DFT results

When F at an O vacancy near the interface of SiO2 with Si-strained Si0.75Ge0.25(110) (0.3 Å deep in a-SiO2, measured from interface 1) is calculated with r2SCAN meta-GGA (remark: one site in one model; includes a wider rearrangement of the stack; not checked against measurements), the E_b(F) at constant q = -1 (vs. free F atom, E_b > 0 means bound) is 5.89 eV.